When the second transition state in the aqueous cleavage of the Si-Si bond of SiH3-SiH3 (a cluster model of silicon) by OH⁻ (6 further explicit waters, etchant at 1 mol/L, associative path; at this point: Si-Si breaks) is calculated with B3LYP-D4/C-PCM, the Si–Si distance to the leaving group is 2.980 angstrom and the magnitude of the unstable-mode frequency is 57 cm⁻¹. We ran HSE on nitrogen at the oxygen position paired with interstitial hydrogen in θ-aluminum(III) oxide (charge +1, spin 1/2, on the O site with 3 Al at a mean 1.79 Å, about C1 symmetry, nucleus: H with 1 O at 1.07 Å, part of the defect, 3.15 Å from the atom with the most spin) (remark: this charge is never the stable one) and found that its ¹H isotropic hyperfine coupling constant is 0.10 MHz, its ¹H anisotropic hyperfine constant b (A∥ = a + 2b) is 2.18 MHz and its Voronoi atomic spin population ρ is 0.000 electrons. When the reactant adduct in the vapor-phase ligand-exchange step SnCl2 + SiH2I2 → SnClI + SiH2ClI (singlet state) is calculated with ωB97M-V//ωB97X-D3(BJ) (remark: not checked against measurements), the H − H(separated reactants) at 298 K is -31.9 kJ/mol. We ran LDA on r2SCAN+rVV10 geometries on a shorted capacitor of tetragonal (P4mm) PbZr0.5Ti0.5O3 (001) between V(001) electrodes (16 cation planes thick, ending in (Zr,Ti)O2 below and PbO above, ordered alloy, bcc V strained to fit the film, single domain) (remark: not checked against measurements; the electrode is strained by up to 5.3%; a band edge is near the Fermi level in r2SCAN+rVV10, so carriers may spill into the film; an interface reacted; carriers spilled into the film in r2SCAN+rVV10, so barriers and fields reflect a pinned band edge, not the interface) and found that its ΔΦBn (mean of top and bottom interfaces, up minus down polarization) is -0.08 eV. When Ba on Hf's site next to interstitial F in monoclinic HfO2 (space group P21/c) (in its lowest form at each charge) is calculated with HSE (remark: it may have changed its form; not checked against measurements), the thermodynamic transition level ε(-1/-3) relative to the valence band maximum under -2% biaxial strain in the (001) plane is 2.114 eV. We ran harmonic transition-state theory on optB88-vdW//rev-vdW-DF2 on RhCl(CO)2* → Rh(CO)2* + Cl* on Rh(111) (remark: the same calculation in rev-vdW-DF2 missed its lab check on barriers; a ligand is bound by another atom than usual) and found that its log10 of the site-normalized backward rate constant in s⁻¹ at unit coverages, 300 °C is 9.7. When the cleavage of the Ge–O bond by aqueous HF2⁻ in the Ge(OH)3-OGe(OH)3 cluster model of GeO2 (plus 6 explicit H2O, etchant conc. 1 M, proceeding associatively) is calculated with r2SCAN-D4/SMD//B3LYP-D4 (remark: this method missed its lab check; in ωB97M-V/SMD it lies below a neighboring minimum, so is no barrier from that side; the vibrations don't confirm a saddle), the free energy of the third transition state (Ge-O bond breaking) with respect to the isolated reactants at 25 °C is 4.5 kJ/mol. When barium metastannate (BaSnO3) (space group Pm-3m, no. 221) (cubic perovskite phase, loaded in tension along [111] under uniaxial-stress conditions) is calculated with r²SCAN (remark: past the first instability in r2SCAN), the length of the most stretched Ba–O bond at 27.5% tensile strain is 3.449 angstrom, the length of the most stretched Ba–O bond at 30% tensile strain is 3.500 angstrom, the length of the most stretched Ba–O bond at 32.5% tensile strain is 3.552 angstrom, the length of the most stretched Ba–O bond at 35% tensile strain is 3.604 angstrom, the length of the most stretched Ba–O bond at 37.5% tensile strain is 3.657 angstrom and the length of the most stretched Ba–O bond at 40% tensile strain is 3.709 angstrom. We ran collision-limit rate theory on PBE0-D3(BJ)//ωB97X-D3(BJ) on the protolytic elimination of HCl from Hf(NH2)2Cl2 + NH3 to form Hf(NH2)3Cl in the gas phase (remark: the same calculation in ωB97M-V missed its lab check on rates; no saddle was found, and the real rate may be far lower) and found that its log10 of the upper-bound bimolecular rate constant in cm³/(molecule·s) at 100 °C (high-pressure limit) is -23.1, its log10 of the upper-bound bimolecular rate constant in cm³/(molecule·s) at 200 °C (high-pressure limit) is -20.2, its log10 of the upper-bound bimolecular rate constant in cm³/(molecule·s) at 300 °C (high-pressure limit) is -18.2 and its log10 of the upper-bound bimolecular rate constant in cm³/(molecule·s) at 400 °C (high-pressure limit) is -16.8. When CH4 at the mono-F-terminated Si(111) surface, one F per topmost Si (molecular adsorption, coverage 0.87 nm⁻²) is calculated with RPBE-D3//r2SCAN+rVV10 (remark: not checked against measurements; an idealized termination), the adsorption energy (negative if bound) is -0.10 eV. When Al on La's site next to N on O's site in hexagonal La2O3 (space group P-3m1) (charge 0, spin 1/2, on the O site with 6 La at a mean 2.73 Å, about Cs symmetry, nucleus: O with 4 La at 2.36 to 2.48 Å, 4.75 Å from the atom with the most spin) is calculated with PBEsol on HSE06 geometries (remark: this charge is never the stable one), the a_iso(¹⁷O) is -8.30 MHz, the electron–nuclear dipolar coupling constant T for ¹⁷O (A∥ = A_iso + 2T) is -4.89 MHz, the eQV_zz/h at the ¹⁷O nucleus is -0.53 MHz and the Voronoi atomic spin population ρ is 0.032 electrons. We ran rev-vdW-DF2 on the reaction Hf(cyclo[CCHCHCHCH])Cp(NH)Cl* → HfCp(NH)Cl* + cyclo[CCHCHCHCH]* on Hf/N-terminated HfN(100) (remark: this method missed its lab check; DFT didn't follow the whole path) and found that its intrinsic activation energy of the surface step, from the adsorbed reactant is 0.92 eV. We ran PBE0-D3(BJ) on r2SCAN+rVV10 geometries on the reaction Si-O + H2 → Si-H + H-O of one molecule with one Si-O bond in amorphous ZrSiO4 (at one 1.61 Å bond picked for a low transition state, with the attacked Si bonded to 4 O, and the leaving O to 1 Si and 1 Zr at an angle of 126° to the bond) (remark: a learned potential made the glass; the attacked bond doesn't fully break) and found that its computed supercell bandgap at the Γ point in the transition state is 5.31 eV and its computed supercell band gap at Γ in the product state is 6.22 eV. We ran PBE0-D3(BJ) on r2SCAN+rVV10 geometries on the reaction Si-O + H2 → Si-H + H-O of one molecule with one Si-O bond in amorphous La2Si2O7 (at one 1.61 Å bond picked as typical, with the attacked Si bonded to 4 O, and the leaving O to 1 Si and 2 La at angles of 95° and 139° to the bond) (remark: the same calculation in r2SCAN+rVV10 missed its lab check on reaction energies; a learned potential made the glass; other bonds change too; the search is unsure in glasses with a metal; the attacked bond doesn't fully break) and found that its reaction energy ΔE referenced to the isolated molecule and the bare glass, negative if favorable is 1.33 eV. When the gas-phase protolysis W((CH3)3CN)2(N(CH3)2)2 + HCOOH → W((CH3)3CN)2(N(CH3)2)(HCOO) + HN(CH3)2 is calculated with transition-state theory with Eckart tunneling on PBE0-D3(BJ)//ωB97X-D3(BJ) (remark: the same calculation in ωB97M-V missed its lab check on rates; a lower saddle may exist; overstated, as the saddle lies below the reactants), the log10 of the bimolecular rate constant in cm³/(molecule·s) at 100 °C (high-pressure limit) is -11.5, the log10 of the bimolecular rate constant in cm³/(molecule·s) at 200 °C (high-pressure limit) is -12.4, the log10 of the bimolecular rate constant in cm³/(molecule·s) at 300 °C (high-pressure limit) is -13.0 and the log10 of the bimolecular rate constant in cm³/(molecule·s) at 400 °C (high-pressure limit) is -13.3. We ran HSE on hafnium at the zirconium position paired with yttrium at the zirconium position in m-zirconium(IV) oxide (charge +1, spin 1, about C1 symmetry, nucleus: O with 3 Zr at 2.07 to 2.17 Å, 2.67 Å from the atom with the most spin) and found that its ¹⁷O principal hyperfine coupling constant (smallest in magnitude) is 0.21 MHz, its intermediate-magnitude principal value of the ¹⁷O hyperfine tensor is 0.30 MHz, its largest-magnitude principal value of the ¹⁷O hyperfine tensor is -15.0 MHz and its A_iso^core(¹⁷O) is 4.26 MHz. When an O atom (bonded to 1 Al at 1.86 Å and 2 Hf at 2.03 to 2.08 Å; 3.1 Å from the defect's centre; 2.0 Å into the monoclinic HfO2(001) from the electrode's outer plane) at Si on Ti's site (in the electrode's outer plane) in a stack of monoclinic HfO2(001) between Ti3AlC(001) electrodes is calculated with PBEsol ΔSCF on r2SCAN geometries (remark: atoms' shifts narrowly missed their lab check; one small model of the interface; atoms move off their sites; the stack's own moments are left out), the change in the same atom's O 1s binding energy on introducing the defect is 0.13 eV, the ΔEB^initial(O 1s) vs. the same atom without the defect is -0.01 eV and the final-state (screening) contribution to the O 1s binding energy shift relative to the same atom in the defect-free structure is 0.14 eV. We ran r2SCAN+rVV10//rev-vdW-DF2 on Ru(CO)5(ads) → Ru(CO)4(ads) + CO(ads) on the Al-terminated (100) surface of RuAl at a CH3CH(CH2)CH3 precoverage of 3.1 nm⁻² (simulation cell of 1.61 nm² in the surface plane) (remark: the same calculation in rev-vdW-DF2 missed its lab check on clean surfaces' barriers) and found that its intrinsic activation energy of the surface step, from the adsorbed reactant is 0.97 eV, its transition-state level on the energy profile, with the gas-phase reactant as zero is -0.93 eV and its ΔΔE_TS (covered − clean, each vs. gas phase) is 0.88 eV. When the gas-phase ion-pair formation e⁻ + Ge(NMe2)3 → Ge(NMe2)2⁻ + NMe2⁺ (rearranged) + e⁻ is calculated with r2SCAN-D4//ωB97X-D3(BJ) (remark: not checked against measurements), the 0 K thermochemical threshold energy is 6.85 eV. We ran r2SCAN+rVV10 on the reaction GeH3SiH3(g) → GeH2SiH3* + H* (dissociative adsorption) at the two atoms of one dimer (bare Ge and bare Ge) on clean germanium (001) surface with a 2×1 reconstruction (2.56 nm² slab cell) (remark: this method missed its lab check on barriers) and found that its Ea (relative to the adsorbed state) is 0.55 eV, its energy of the transition state above the separated reactants is -0.06 eV, its ΔE‡_rev is 1.87 eV and its Ea,overall (largest energy increase from any state to a later one) is 0.55 eV. When the band of the Hf-O stretch of O bonded to Hf and Y (one mode per cell) at the reacting site after the step Y-O-H* + HfCl4 → Y-O-HfCl3* + HCl (earlier: YCp3 binds at O-H and loses Cp as CpH, then H2O replaces the grafted group's Cp with OH, releasing CpH (twice)) on α-cristobalite SiO2(101) with a single-silanol density of 4.9 nm⁻² (lateral cell size 1.6 nm²) is calculated with GGA-PBEsol (remark: such values missed their lab check in r2SCAN+rVV10; another conformer than in r2SCAN+rVV10; one OH had gained or lost an atom beforehand, which the equation doesn't show; the product may have lower forms), the band position (harmonic approximation) is 838 cm⁻¹. When the bond-breaking step HCOOH* → HCOO* + hydrogen adatom on molybdenum (321) with a preadsorbed (CH3)3CN density of 3.0 nm⁻² (simulation cell of 1.67 nm² in the surface plane) is calculated with rev-vdW-DF2 (remark: this method missed its lab check on clean surfaces' barriers; the layer rearranges into a higher form than its reference, and a lower one may exist; the layer has a lower arrangement that the search missed; counts from the reactant's rearranged layer; the search may have missed a lower arrangement of the layer), the reverse activation barrier from the separately adsorbed products is 2.13 eV. When the reaction AsH3(g) + CH3* → AsH2* + CH4(g) (exchange with a surface group; the molecule's H atom bonds to the surface group's C atom, and the rest of the molecule stays on the surface) at a surface Ga atom at the trench's edge on otherwise adsorbate-free β2(2×4) GaAs(001) (adjacent As-H group, surface supercell of 2.55 nm²) is calculated with r2SCAN+rVV10 (remark: not checked against measurements), the energy of reaction between isolated reactants and isolated products is -0.41 eV, the E_rxn at the most stable site found (separated products vs. separated reactants) is -0.94 eV and the energy of reaction from isolated reactants to adsorbed products, before any product desorbs is -0.64 eV. When initially bare ZrN(100) after substitution of 4.8 N per nm², each by 3 F (lateral cell area of 0.84 nm²) is calculated with r2SCAN+rVV10 (remark: a rebuilt layer, which a real surface needn't reach; its electronic state is in doubt), the electron work function is 4.65 eV and the work function change relative to the unmodified surface is 2.36 eV.